Task: estimate the r2SCAN+rVV10 result for a freestanding HfO2 membrane with (101) faces and 8 cation layers, derived from the polar oIII polymorph (Pca2_1) (c as the polar axis, 1 O removed from each side per 36 Å² cell, 2 F added for every O removed) (remark: not checked against measurements; it may have no barrier to the lower form; only metastable).
Answer: spacing between cation layers 1 and 2 (counted from the polarization's positive face) 1.522 Å, spacing between cation layers 2 and 3 (counted from the polarization's positive face) 1.919 Å, spacing between cation layers 3 and 4 (counted from the polarization's positive face) 1.803 Å, spacing between cation layers 4 and 5 (counted from the polarization's positive face) 1.858 Å, spacing between cation layers 5 and 6 (counted from the polarization's positive face) 1.828 Å and spacing between cation layers 6 and 7 (counted from the polarization's positive face) 1.924 Å

Q: What does r2SCAN+rVV10 give for a freestanding (010)-oriented nonpolar Pbcn ZrO2 thin film with a thickness of 4 cation layers (indices based on a 5.0 × 5.6 × 5.2 Å unit cell, bare surfaces) (remark: not checked against measurements; the Pbcn crystal isn't quite a minimum; it may have no barrier to the lower form; only metastable)?
A: The spacing between cation layers 1 and 2 (counted from the surface, mean of both faces) is 2.830 Å and the spacing between cation layers 2 and 3 (counted from the surface, mean of both faces) is 2.817 Å.

Task: estimate the r2SCAN+rVV10 result for a freestanding Hf0.5Zr0.5O2 membrane with (111) faces and 8 cation layers, derived from the polar oIII polymorph (Pca2_1) (c as the polar axis, Hf layers alternating with Zr layers, each surface carrying 4 adsorbed H2O per 45 Å²) (remark: not checked against measurements).
Answer: spacing between cation layers 1 and 2 (counted from the polarization's positive face) 2.975 Å, spacing between cation layers 2 and 3 (counted from the polarization's positive face) 2.968 Å, spacing between cation layers 3 and 4 (counted from the polarization's positive face) 2.966 Å, spacing between cation layers 4 and 5 (counted from the polarization's positive face) 2.967 Å, spacing between cation layers 5 and 6 (counted from the polarization's positive face) 2.968 Å and spacing between cation layers 6 and 7 (counted from the polarization's positive face) 2.967 Å